DFT results

crystal	symmetry	system	functional	remark	result	lab value
CoCuH₆K₂(112̄0)	P3̄m1, No. 164	d_slab = 11.1 Å	LAK	doubtful: it includes the strain energy of another functional's geometry	surface energy γ 0.43 J/m^2	-
CuNaTe₃Zr(001)	Pnma, No. 62	d_slab = 5.4 Å	PBEsol	-	surface energy γ 0.29 J/m^2	-
Co₇Ga	Fm3̄m, No. 225	Pb at the Ga position, 1 of 4 replaced	r2SCAN+rVV10	-	average DOS within approximately ±0.4 eV of the Fermi level 0.768 states/eV per atom; spin polarization near EF -62.19 %; total spin moment per cell 47.49 μ_B; maximum local spin moment 1.918 μ_B	-
uranyl fluoride	R3̄m, No. 166	nanosheet, 2-layer-thick film	rVV10	-	cleavage energy 0.26 J/m^2	-
Rh₂Ti₂Y	I4/mmm, No. 139	neutral vacancy on the Ti sublattice, cell size N_atoms = 25	HSE06	-	average DOS within approximately ±0.4 eV of the Fermi level 0.731 states/eV per atom	-
B₄CoFe₆Mn	Cmm2, No. 35	neutral vacancy on the B sublattice (next to 2 B and 8 Fe), 36-atom supercell, elemental reference states	r2SCAN+rVV10	doubtful: it includes the strain energy of another functional's geometry	formation energy 1.76 eV	-
copper zinc silicon sulfide	Pmn2₁, No. 31	Ga at the Cu position, 25% Ga substitution	PBEsol+D3(BJ)	-	computed largest energy gap near the Fermi level 1.105 eV; computed ε(lowest unoccupied) − ε(highest occupied) 1.105 eV	undoped Cu2ZnSiS4 (wurtz-stannite, Pmn21): band gap 2.97 eV (300 K, indirect)
Ag₂GeMnS₄	I4̄, No. 82	P at the S position, 1 of 16 replaced	PBEsol+DMFT	-	maximum long-time d-shell magnetic moment in the paramagnetic phase 4.748 μ_B; highest instantaneous on-site magnetic moment of the d electrons 4.775 μ_B	-